At the transition-state theory on optB88-vdW//r²SCAN+rVV10 level, the reaction O-H* + Hf(NO3)4 → O-Hf(NO3)3* + HNO3 on β-Si3N4(0001) with 6.0 OH/nm² and 6.0 NH/nm² (1.50 nm² periodic slab, gas held at 10 Pa) (remark: r2SCAN+rVV10 missed its lab check on sticking probabilities; includes a surface proton's move; the slab has a lower form) shows a log10 of the net rate per site in s⁻¹, ignoring competing reactions (150 °C) of -0.9, a log10 of the net rate per site in s⁻¹, ignoring competing reactions (250 °C) of 2.3, a log10 of the net rate per site in s⁻¹, ignoring competing reactions (350 °C) of 2.9 and a log10 of the net rate per site in s⁻¹, ignoring competing reactions (450 °C) of 2.1.
According to transition-state theory on HSE06-D3(BJ)//r²SCAN+rVV10, the reaction Ru(tmm)(CO)3 → Ru(tmm)(CO)2* + CO (Ru(tmm)(CO)3 = tricarbonyl(trimethylenemethane)ruthenium) at a full inhibitor layer of (dimethylamino)trimethylsilane (bound by SiMe3(NMe2) + H* → SiC3H9* + C2H7N; 2.8 per nm²), less one molecule per cell, on amorphous SiO2 film surface with an areal OH density of 4.1/nm² (1.45 nm² periodic slab, gas held at 10 Pa) (remark: not checked against measurements; one patch of a glass that a learned potential made; the slab has a lower form; with estimated vibrations) has a log10 of the net rate per site in s⁻¹, ignoring competing reactions (150 °C) of -17.1, a log10 of the net rate per site in s⁻¹, ignoring competing reactions (250 °C) of -14.2 and a log10 of the net rate per site in s⁻¹, ignoring competing reactions (350 °C) of -12.2.
At the transition-state theory on optB88-vdW//r²SCAN+rVV10 level, the reaction [C4H7O]* + Ru(chd)(CO)3 → [C4H7O]Ru(chd)(CO)2* + CO (Ru(chd)(CO)3 = tricarbonyl(1,3-cyclohexadiene)ruthenium) at a full inhibitor layer of butanal (bound by butanal → C4H7O* + ½ H2; 3.8 per nm²), less one molecule per cell, on Ru (0001), bare (1.57 nm² periodic slab, gas held at 10 Pa) (remark: not checked against measurements; a spectator ligand has slipped on or left its metal; from a constrained structure, not a true saddle; the top may be a constrained point on the way into the layer; with estimated vibrations) shows a log10 of the net rate per site in s⁻¹, ignoring competing reactions (150 °C) of -3.0, a log10 of the net rate per site in s⁻¹, ignoring competing reactions (250 °C) of -2.8 and a log10 of the net rate per site in s⁻¹, ignoring competing reactions (350 °C) of -2.7.
At the transition-state theory on HSE06-D3(BJ)//r²SCAN+rVV10 level, the reaction MoCl5 → MoCl4* + Cl* at a full inhibitor layer of aniline (bound by aniline + OH* → C6H6N* + H2O; 4.2 per nm²) on amorphous HfO2 with 6.7 OH per nm² (1.19 nm² cell, gas at 10 Pa) (remark: not checked against measurements; a surface atom is drawn up, over an unknown barrier; an unconfirmed saddle; one patch of a glass that a learned potential made; the adsorbed precursor is ionized, so this holds only at about one per cell; the product can fall back, so it assumes a further step that takes 1 s; with estimated vibrations) shows a log10 of the net rate per site in s⁻¹, ignoring competing reactions (250 °C) of -11.2, a log10 of the net rate per site in s⁻¹, ignoring competing reactions (400 °C) of -11.8 and a log10 of the net rate per site in s⁻¹, ignoring competing reactions (550 °C) of -12.2.
At the transition-state theory on r²SCAN+rVV10 level, the reaction O-H* + MoO2Cl2 → O-MoO2Cl* + HCl at a full inhibitor layer of pivalic acid (bound by tBuCOOH + OH* → C5H9O2* + H2O; 3.6 per nm²), less one molecule per cell, on amorphous Al2O3 with 7.2 OH per nm² (1.11 nm² cell, gas at 10 Pa) (remark: not checked against measurements; from a constrained structure, not a true saddle; one patch of a glass that a learned potential made; the slab has a lower form; the true top may be higher; with estimated vibrations) shows a log10 of the net rate per site in s⁻¹, ignoring competing reactions (250 °C) of 0.2, a log10 of the net rate per site in s⁻¹, ignoring competing reactions (400 °C) of 0.1 and a log10 of the net rate per site in s⁻¹, ignoring competing reactions (550 °C) of 0.1.
According to transition-state theory on r²SCAN+rVV10, the reaction [C2H3O2]* + HfCp2Me2 → Me* + [C2H3O2]Hf(C5H5)2Me* (HfCp2Me2 = bis(cyclopentadienyl)dimethylhafnium) at a full inhibitor layer of acetic acid (bound by AcOH → C2H3O2* + ½ H2; 7.4 per nm²), less one molecule per cell, on bare W(110) (1.48 nm² cell, gas at 10 Pa) (remark: not checked against measurements; from a constrained structure, not a true saddle; the final products' energy is unknown; with estimated vibrations) has a log10 of the net rate per site in s⁻¹, ignoring competing reactions (150 °C) of -41.5, a log10 of the net rate per site in s⁻¹, ignoring competing reactions (250 °C) of -34.4 and a log10 of the net rate per site in s⁻¹, ignoring competing reactions (350 °C) of -29.5.
At the transition-state theory on r²SCAN+rVV10 level, the reaction O-H* + HfCl4 → O-HfCl3* + HCl at a full inhibitor layer of acetylacetone (enol) (bound by Hacac + OH* → C5H7O2* + H2O; 2.8 per nm²) on wurtzite CoO(0001) with 5.7 bridging OH per nm² (a model of cobalt's native oxide) (1.40 nm² cell, gas at 10 Pa) (remark: not checked against measurements; from a constrained structure, not a true saddle; the products lie above the transition state; with estimated vibrations) shows a log10 of the net rate per site in s⁻¹, ignoring competing reactions (150 °C) of 2.9, a log10 of the net rate per site in s⁻¹, ignoring competing reactions (250 °C) of 4.1 and a log10 of the net rate per site in s⁻¹, ignoring competing reactions (350 °C) of 4.1.
At the transition-state theory on rev-vdW-DF2//r²SCAN+rVV10 level, the reaction Si-H* + Mo(NMe2)4 → Si-Mo(NMe2)3* + HNMe2 (Mo(NMe2)4 = tetrakis(dimethylamido)molybdenum) on H-passivated Si(100)-2×1 with each dimer atom bonded to one H (1.18 nm² periodic slab, gas held at 10 Pa) (remark: this method missed its lab check on sticking probabilities; a higher saddle may lie on the way; an electron probably moves on adsorption) shows a log10 of the net rate per site in s⁻¹, ignoring competing reactions (150 °C) of -1.9, a log10 of the net rate per site in s⁻¹, ignoring competing reactions (250 °C) of -1.8, a log10 of the net rate per site in s⁻¹, ignoring competing reactions (350 °C) of -1.6 and a log10 of the net rate per site in s⁻¹, ignoring competing reactions (450 °C) of -1.5.